formula & space group & method & result \\
\hline
ArZrCl$_{3}$ & P6$_{3}$/mmc & r2SCAN+rVV10, for the best-conducting or the mean polarisation & threshold energy for interband transitions to give ε″ = 1 (most conductive or averaged polarisation) 0.37 eV; energy ħω_pl of the lowest plasma resonance (highest-conductivity or mean polarisation) 2.26 eV \\
CuCsI$_{4}$ & Cm & r2SCAN+rVV10, for the best-conducting or the mean polarisation & threshold energy for interband transitions to give ε″ = 1 (most conductive or averaged polarisation) 0.85 eV; energy ħω_pl of the lowest plasma resonance (highest-conductivity or mean polarisation) 3.71 eV \\
ZnYSi & P$\bar{6}$m2 & r2SCAN+rVV10, for the best-conducting or the mean polarisation & threshold energy for interband transitions to give ε″ = 1 (most conductive or averaged polarisation) 0.85 eV; energy ħω_pl of the lowest plasma resonance (highest-conductivity or mean polarisation) 15.01 eV \\
HfI & P4/nmm & r2SCAN, for the best-conducting or the mean polarisation & threshold energy for interband transitions to give ε″ = 1 (most conductive or averaged polarisation) 0.57 eV; energy ħω_pl of the lowest plasma resonance (highest-conductivity or mean polarisation) 4.55 eV \\
SrAlSi & P-6m2 & r2SCAN, for the best-conducting or the mean polarisation & threshold energy for interband transitions to give ε″ = 1 (most conductive or averaged polarisation) 0.80 eV \\
Li$_{4}$H$_{3}$ & R$\bar{3}$m & r2SCAN, for the best-conducting or the mean polarisation & threshold energy for interband transitions to give ε″ = 1 (most conductive or averaged polarisation) 4.11 eV; energy ħω_pl of the lowest plasma resonance (highest-conductivity or mean polarisation) 1.83 eV \\
D022 NbPd3 & I4/mmm & r2SCAN+rVV10, for the best-conducting or the mean polarisation & threshold energy for interband transitions to give ε″ = 1 (most conductive or averaged polarisation) 0.32 eV; energy ħω_pl of the lowest plasma resonance (highest-conductivity or mean polarisation) 9.14 eV \\
MgBC & P$\bar{6}$m2 & r2SCAN, for the best-conducting or the mean polarisation & threshold energy for interband transitions to give ε″ = 1 (most conductive or averaged polarisation) 2.82 eV; energy ħω_pl of the lowest plasma resonance (highest-conductivity or mean polarisation) 3.63 eV \\
ZrNaS$_{2}$ & R$\bar{3}$m & r2SCAN+rVV10, for the best-conducting or the mean polarisation & threshold energy for interband transitions to give ε″ = 1 (most conductive or averaged polarisation) 2.57 eV; energy ħω_pl of the lowest plasma resonance (highest-conductivity or mean polarisation) 1.82 eV \\
Cs$_{2}$Cl$_{3}$ & P4$_{2}$/mnm & r2SCAN+rVV10, for the best-conducting or the mean polarisation & threshold energy for interband transitions to give ε″ = 1 (most conductive or averaged polarisation) 6.28 eV \\
PbCa$_{3}$F$_{4}$ & P4/mmm & r2SCAN+rVV10, for the best-conducting or the mean polarisation & threshold energy for interband transitions to give ε″ = 1 (most conductive or averaged polarisation) 3.16 eV; energy ħω_pl of the lowest plasma resonance (highest-conductivity or mean polarisation) 2.47 eV \\
As$_{3}$P & R3m & r2SCAN, for the best-conducting or the mean polarisation & threshold energy for interband transitions to give ε″ = 1 (most conductive or averaged polarisation) 0.45 eV \\